{"formula": "YMnInSe3", "sg": "P21/m", "xc": "r2SCAN+rVV10", "main component Vzz of the EFG tensor at In [×10²¹ V/m²]": 3.71, "η of the EFG at In": 0.53, "magnitude of CQ(In) [MHz]": 69.2, "highest ν_NQR(In) [MHz]": 11.3}
{"formula": "C4H8CoO7", "sg": "P-1", "xc": "r2SCAN+U+rVV10", "44 component of the elastic stiffness tensor in Voigt notation [GPa]": 25.4, "55 component of the elastic stiffness tensor in Voigt notation [GPa]": 6.5, "66 component of the elastic stiffness tensor in Voigt notation [GPa]": 18.2, "14 component of the elastic stiffness tensor in Voigt notation [GPa]": -3.4, "15 component of the elastic stiffness tensor in Voigt notation [GPa]": 2.9, "16 component of the elastic stiffness tensor in Voigt notation [GPa]": 3.7}
{"formula": "Tl2Hf(BO3)2", "sg": "R-3m", "xc": "r2SCAN+rVV10", "distance between the nearest boron and oxygen atoms [Å]": 1.37, "distance between the nearest hafnium and oxygen atoms [Å]": 2.07, "distance between the nearest thallium and oxygen atoms [Å]": 2.87}
{"formula": "C21H12ClN3O", "sg": "P-1", "xc": "r2SCAN+rVV10", "electron effective mass in a direction tilted 7 degrees from the a axis [mₑ]": 12, "effective electron mass at 21° to the b* axis [mₑ]": 43}
{"formula": "Zn2MnTeO6", "sg": "C2/c", "xc": "r2SCAN+U", "mean-field estimate of the ordering temperature [K]": 70, "Weiss temperature [K]": -70, "energy width of the spin-wave spectrum [meV]": 7.2, "maximum spin-wave velocity [km s⁻¹]": 2.9, "smallest spin wave velocity [km s⁻¹]": 0.68}
{"formula": "RbAgCrTe3", "sg": "P2_1/m", "xc": "r2SCAN+rVV10", "main component Vzz of the EFG tensor at Rb [×10²¹ V/m²]": -2.28, "η of the EFG at Rb": 0.84, "magnitude of CQ(Rb) [MHz]": 7.36, "highest ν_NQR(Rb) [MHz]": 4.09, "main component Vzz of the EFG tensor at Ag [×10²¹ V/m²]": -3.83, "η of the EFG at Ag": 0.28}
{"formula": "Ag6ZnSb", "sg": "P4/mmm", "xc": "r2SCAN", "average Bader volume of Ag [Å3]": 17.8, "average Bader volume of Zn [Å3]": 14.5, "average Bader volume of Sb [Å3]": 22.2}
{"formula": "C12H12ClCuN5O6", "sg": "P-1", "xc": "r2SCAN+rVV10", "E_above_hull [meV per atom]": 429, "E_coh [eV atom⁻¹]": 4.69, "crystal density [g/cm3]": 1.95}